Simulation summary

Task: estimate the DFT-HSE06 result for tetragonal TaCu4Al3 (P4/mmm, tetragonal).
Answer: computed bandgap energy 0.00 eV